Simulation summary

GaSe-type In₂SeTe homobilayer with Se-terminated inner faces and Te-terminated outer faces in AbbA BaaB stacking, In pairs in the middle of each layer, sites lettered from the bottom, anions in capitals by rev-vdW-DF2 (remark: not checked against measurements) → wavenumber of the rigid-layer shear mode 11.6 cm⁻¹, rigid-layer compressional mode frequency 22.3 cm⁻¹
AbbA–BaaB-stacked antiparallel homobilayer of GaSe-type InTe, sites lettered from the bottom, anions in capitals by rev-vdW-DF2 (remark: not checked against measurements) → wavenumber of the rigid-layer shear mode 11.0 cm⁻¹, rigid-layer compressional mode frequency 20.8 cm⁻¹
antiparallel ZnCl₂/PtS₂ heterobilayer (CdI₂-type ZnCl₂ on top) in AbC BaC stacking, sites lettered from the bottom, anions in capitals, strained to a common lattice by r2SCAN+rVV10 (remark: not checked against measurements; rough, as the fitted sliding curve is poor) → wavenumber of the rigid-layer shear mode 16.6 cm⁻¹
a bilayer of BiTeBr (Te-Bi-Br from the bottom) on BiTeBr (Br-Bi-Te from the bottom) in AcB AcB stacking, sites lettered from the bottom, anions in capitals by rev-vdW-DF2 (remark: not checked against measurements) → wavenumber of the rigid-layer shear mode 16.0 cm⁻¹, rigid-layer compressional mode frequency 22.1 cm⁻¹